DFT results

Measurements on CoAs2 (P21/c) find a band gap of 0.35 eV (thermal gap, approximate). According to DFT (r2SCAN), CoAs2 [Pnnm] has a theoretical band gap Eg of 0.0 eV.
At the r2SCAN+rVV10 level, BiAl2Se4 [P4/nnc, no. 126] shows a theoretical band gap Eg of 2.7 eV.
According to DFT (r2SCAN), Sr3RhTi2O9 [P-3m1, no. 164] has a theoretical band gap Eg of 0.0 eV.
At the DFT (r2SCAN) level, CuMg2O3 [C2/m] shows a theoretical band gap Eg of 1.0 eV.
According to r2SCAN+rVV10, Ca6ZrSe8 [Fm-3m, no. 225] has a theoretical band gap Eg of 2.0 eV.
According to DFT (r2SCAN), A-type promethium oxide (remark: 4f levels left out) has a theoretical band gap Eg of 4.3 eV.
At the DFT (r2SCAN) level, CuScSe2 [C2/m, no. 12] shows a theoretical band gap Eg of 0.9 eV.
At the r2SCAN+U level, CsFe(SO4)2 [P-3, no. 147] shows a theoretical band gap Eg of 2.6 eV.
Experimentally, CsSmCdSe3 (Cmcm) has a band gap of 2.47 eV (single crystal, (010) face). At the r2SCAN+rVV10 level, CsSmCdSe3 [Cmcm] (remark: 4f levels left out) shows a theoretical band gap Eg of 2.6 eV.
According to DFT (r2SCAN), AgScCr2O8·2H2O [P-1, no. 2] has a theoretical band gap Eg of 1.7 eV.
According to r2SCAN+U, CaCoF6 [R-3, no. 148] has a theoretical band gap Eg of 2.1 eV.
At the DFT (r2SCAN) level, SrLa2O4 [Pnma, no. 62] shows a theoretical band gap Eg of 3.7 eV.
Experimentally, Sn3O4 (phase not stated) has an optical gap of 2.62 eV (hydrothermally grown microspheres). At the DFT (r2SCAN) level, tritin tetroxide [P4_2/mbc, no. 135] shows a theoretical band gap Eg of 1.9 eV.